Computed values

Formula, Symmetry, Case, Functional, Remark, Result
ordered InGa0.5Al0.5O3, Cm, -, PBEsol, -, volume 12.1 Å³/atom
LiSbTi2O6, R3, -, MACE-MPA-0 (machine-learned potential), -, volume 11.9 Å³/atom
W2MoGeSi5, Fmm2, "neutral germanium-on-tungsten antisite defect, pure-element reservoirs, 27-atom supercell", PET-OMat-S (machine-learned potential), -, formation energy 4.49 eV
hexagonal Laves phase CaMg2, -, -, r²SCAN+D4, -, density of states within about 0.4 eV of the Fermi level 0.598 states/eV per atom
NiAsSe, P2_13, "phosphorus incorporated on the arsenic sublattice, 1-in-8 replacement", r2SCAN, -, density of states within about 0.4 eV of the Fermi level 0.482 states/eV per atom
ordered Ge1.5Si1.5C, R3m, "antimony incorporated on the silicon sublattice (next to 3 C and 1 Si), 1-in-12 replacement", PW91, doubtful: it includes the strain energy of another functional's geometry, substitution energy 1.07 eV
TaNbO5, Cm, -, PBEsol, doubtful: it includes the strain energy of another functional's geometry, energy of mixing from Ta2O5 and Nb2O5 in the C2/m structure 1.763 meV/atom
TaV2B6, R-3m, -, PBE, -, longitudinal speed of sound in a polycrystal 8.731 km/s; transverse speed of sound in a polycrystal 5.390 km/s; elastic Debye temperature 871.3 K
TiSnSe2Te2, Pm, "sheet, 1L", r²SCAN+rVV10, -, density of states within about 0.2 eV of the Fermi level 0.191 states/eV per atom
orthorhombic MgSiN2, Pna21, "(100) surface, 13.2 Å film", HSE06@PBE, -, ionization potential 5.73 eV
Sc3InGa2N6, Cm, -, r²SCAN0, -, calculated widest gap near the Fermi level 3.601 eV; calculated gap between filled and empty levels 3.601 eV
ordered Ge0.75Si0.25, P3m1, "(11-20) face, H-terminated 9.9 Å slab", PBEsol, -, distance between the film's outermost nuclei other than H 7.932 Å; shortest distance between two atoms other than H 2.393 Å